Cd2SSe (space group I41/amd), at 2 GPa / vdW-DF2 / volume 23.7 Å^3/atom
Na2Li2CaP2 (space group R-3m, No. 166) / DFT (PBEsol) / static k value 15.9
Y6Zn2Al3In (space group I4mm, No. 107) / r2SCAN meta-GGA / ρ 5.025 g cm⁻³ / mean nearest-neighbour distance 3.110 Å / unit-cell parameter a 5.061 Å / cell length c 22.19 Å / mean interatomic distance between aluminum and its 8 nearest neighbouring atoms 3.154 Å / mean interatomic distance between indium and its 8 nearest neighbouring atoms 3.193 Å
Ge5SSe2Te2 (space group R3m, No. 160), -1% biaxial strain in the (0001) plane / r2SCAN meta-GGA / volume 24.7 Å^3/atom
La2PdZnAs2O2 (space group P-4m2, No. 115) / HSE06 hybrid DFT / bulk modulus K 79 GPa
MoPd2Zn (space group I4/mmm) / r2SCAN meta-GGA / volume 14.6 Å^3/atom
Pb3SnSe4 (space group Cmmm) / M05-2X / theoretical E_g^dir 2.405 eV
VIrSn (space group F-43m, No. 216) / r2SCAN meta-GGA (remark: without LO-TO splitting) / highest phonon wavenumber at q = 0 (without LO–TO splitting) 205 cm-1
TiPtRhZn (space group I-4m2), on the lattice of TiPtNiZn / HSE06 hybrid DFT / theoretical energy band gap 0.00 eV
GaAl2N2P (space group Cm, No. 8), +2.4% biaxial strain in the (100) plane / LAK / theoretical energy band gap 1.21 eV
Na2HPS4 (space group Cm) / HSE06 hybrid DFT / theoretical energy band gap 3.84 eV
Mg4Zn2In (space group R-3m, No. 166) / r2SCAN meta-GGA / ρ 3.925 g cm⁻³ / mean nearest-neighbour distance 2.784 Å / unit-cell parameter a 4.688 Å / cell length c 22.85 Å / average distance from the Zn site to its 11 nearest neighbors 2.990 Å